Formula; System; Functional; Remark; Result
MgZnO₂ (Pmc2₁) with Ga replacing 3.12% of the Zn atoms, a dopant density of 6.6×10²⁰ cm⁻³; long-range-ordered alloy, regularly spaced neutral dopants, constrained to the pristine r2SCAN cell, no SO coupling; TASK on r²SCAN geometries; not checked against measurements; Fermi level above the conduction band edge 0.685 eV
I-substituted ZnTe (F-43m, Te-site dopant fraction 6.25%, dopant concentration 1.1×10²¹ cm⁻³); neutral dopants in a periodic supercell, lattice constants fixed at the undoped r2SCAN+rVV10 values, without SOC; HSE06 on r²SCAN geometries; "not checked against measurements; the sampled k-points may miss some valleys"; Fermi level above the conduction band edge 0.757 eV
Sb-doped anatase TiO₂ (I41/amd) with 6.25% of the Ti sites substituted (1.8×10²¹ cm⁻³); neutral dopants arranged periodically, fixed undoped r2SCAN cell, without spin-orbit interaction; TASK on r²SCAN geometries; not checked against measurements; Fermi level above the conduction band edge (undoped host with as many electrons in jellium) 0.435 eV
H-doped In₂O₃ (Ia-3, 4.8×10²⁰ cm⁻³, 1.04% of O sites substituted); neutral dopants arranged periodically, fixed undoped r2SCAN cell, without spin-orbit interaction; TASK on r²SCAN geometries; not checked against measurements; "Fermi level above the conduction band edge (undoped host with as many electrons in rigid bands) 0.758 eV; density of states at the Fermi level (undoped host with as many electrons in rigid bands) 1.1e+21 per eV per cm³"
H-doped MgZnO₂ (Pmc2₁), 3.12% H_O, 1.3×10²¹ cm⁻³; ordered alloy, periodic array of neutral dopants, site beside 2 Mg and 2 Zn, at the undoped r2SCAN lattice, site symmetry m, no spin-orbit coupling; LAK on r²SCAN geometries; "not checked against measurements; another form is close in energy, and other methods may prefer it; the Fermi level is uncertain"; Fermi level above the conduction band edge 0.773 eV
InAlP2 (P-4m2) with Si on 6.25% of the In sites (6.8×10²⁰ cm⁻³); ordered alloy, periodic array of neutral dopants, at the undoped r2SCAN lattice, no spin-orbit coupling; LAK on r²SCAN geometries; "not checked against measurements; the sampled k-points may miss some valleys"; Fermi level above the conduction band edge (undoped host with as many electrons in jellium) 0.247 eV
P63mc GaN containing 1.2×10²¹ cm⁻³ of Ti_Ga substitutional defects (2.78% of Ga sites); supercell with periodic neutral dopants, lattice constants from r2SCAN for the undoped host, m site, no spin-orbit; LAK on r²SCAN geometries; "not checked against measurements; another form is close in energy, and other methods may prefer it; dopant states pin the Fermi level, so the carrier count is an estimate"; Fermi level above the conduction band edge 0.275 eV
BAs (F-43m) with S on 1.56% of the As sites (5.7×10²⁰ cm⁻³); periodic array of neutral dopants, at the undoped r2SCAN lattice, no spin-orbit coupling; r²SCAN; not checked against measurements; Fermi level above the conduction band edge 0.181 eV